Computed values

Q: What does LAK on r2SCAN geometries give for a Zn atom (bonded to 4 O; 3.62 Å from the defect) at an O vacancy (charge +2; the missing O was bonded to 3 Zn; nearest metals Zn at 2.1 Å, Zn at 2.7 Å, Zn at 2.7 Å, Ga at 3.2 Å and Zn at 3.3 Å) in amorphous Ga-Zn oxide (Ga:Zn = 1:2) (remark: such values missed their lab check; a learned potential made the glass; includes a lasting rearrangement of the glass)?
A: The quadrupole coupling C_Q of ⁶⁷Zn is 25.7 MHz.

Q: What does HSE06 on r2SCAN geometries give for a Zn atom (bonded to 4 O; 3.74 Å from the defect) at interstitial H (charge -1; as a hydroxyl; nearest metals Zn at 2.4 Å, Zn at 2.5 Å, Ga at 2.6 Å, Ga at 2.8 Å and Zn at 3.0 Å) in amorphous gallium-zinc oxide (1:1 Ga:Zn) (remark: such values missed their lab check; a learned potential made the glass; metals trap two of the electrons; includes a lasting rearrangement of the glass)?
A: The quadrupole coupling C_Q of ⁶⁷Zn is 17.1 MHz.

Task: estimate the LAK on r2SCAN geometries result for a Zn atom (bonded to 4 O; 3.88 Å from the defect) at an O vacancy holding one H (charge -1; as H on metal; the missing O was bonded to 1 Ga and 3 Zn; nearest metals Ga at 1.6 Å, Zn at 1.8 Å, Zn at 2.1 Å, Zn at 2.7 Å and Ga at 3.2 Å) in amorphous gallium-zinc oxide (1:5 Ga:Zn) (remark: such values missed their lab check; a learned potential made the glass; metals trap two of the electrons, and in HSE06 such forms are almost never as stable as charge +1).
Answer: quadrupole coupling C_Q of ⁶⁷Zn 17.6 MHz

Task: estimate the r2SCAN meta-GGA result for a Zn atom (bonded to 4 O; 3.96 Å from the defect) at an O vacancy (charge 0; the missing O was bonded to 4 Zn; nearest metals Zn at 1.7 Å, Zn at 1.7 Å, Zn at 1.8 Å, Zn at 2.4 Å and Zn at 3.2 Å) in amorphous indium-zinc oxide (1:5 In:Zn) (remark: such values missed their lab check; a learned potential made the glass).
Answer: quadrupole coupling C_Q of ⁶⁷Zn 11.9 MHz and field-gradient asymmetry η 0.38

Task: estimate the LAK on r2SCAN geometries result for a Zn atom (bonded to 4 O at 1.93 to 2.00 Å) in amorphous indium-zinc oxide (1:3 In:Zn) (quenched structure 7, no defects) (remark: such values missed their lab check; a learned potential made the glass).
Answer: quadrupole coupling C_Q of ⁶⁷Zn 17.6 MHz

Task: estimate the r2SCAN meta-GGA result for a Zn atom (bonded to 5 O; 3.46 Å from the defect) at an O vacancy (charge +2; the missing O was bonded to 2 In and 1 Zn; nearest metals In at 2.3 Å, In at 2.5 Å, Zn at 2.8 Å, Ga at 2.9 Å and Ga at 3.0 Å) in amorphous In-Ga-Zn oxide (In:Ga:Zn = 2:1:3) (remark: such values missed their lab check; a learned potential made the glass).
Answer: quadrupole coupling C_Q of ⁶⁷Zn 17.3 MHz and field-gradient asymmetry η 0.77

Task: estimate the HSE06 on r2SCAN geometries result for a Zn atom (bonded to 4 O; 3.11 Å from the defect) at interstitial H (charge -1; as H on metal; nearest metals Ga at 1.6 Å, Zn at 2.5 Å, Zn at 3.0 Å, Zn at 3.1 Å and Zn at 3.2 Å) in amorphous Ga-Zn oxide (Ga:Zn = 2:1) (remark: such values missed their lab check; a learned potential made the glass; usually not the lowest form at this charge; the sign means little, as η is near 1).
Answer: quadrupole coupling C_Q of ⁶⁷Zn -19.5 MHz

Task: estimate the r2SCAN with semicore states result for a Zn atom (bonded to 4 O at 1.93 to 2.01 Å) in amorphous indium-zinc oxide (1:2 In:Zn) (quenched structure 5, no defects) (remark: such values missed their lab check; a learned potential made the glass).
Answer: quadrupole coupling C_Q of ⁶⁷Zn -8.5 MHz